According to HSE06, the (0001) VSn2 surface (space group No. 181) (t_film = 4.9 Å) has a calculated band gap of 0.00 eV.
At the r2SCAN level, La3PAs2 (space group Immm) shows a unit cell dimension a of 4.349 Å, a lattice constant b of 6.155 Å, a unit-cell edge length c of 13.05 Å, a mass density of 5.678 g/cm³, an average distance from each atom to its closest neighbor of 3.062 Å and a closest atom–atom distance of 3.045 Å.
At the BEEF-vdW level, the (0001) Ta5W2 surface (space group No. 166) (t_film = 19.5 Å) shows a N(E) within ~0.2 eV of E_F of 1.079 states/eV per atom.
According to HSE06, In substituting for Zn (site 4 of 5) in Mg3Zn5S5Se3 (space group Pm) (1 in 10) has a calculated max. energy gap near E_F of 2.073 eV and a calculated energy gap between occupied and unoccupied states of 0.000 eV.